First-principles data

Within r²SCAN+U, Mg3W4O16 in P1 is found to have a mass density of 6.57 g cm⁻³ and a decomposition energy ΔE_d (compound minus competing phases) of 142 meV per atom.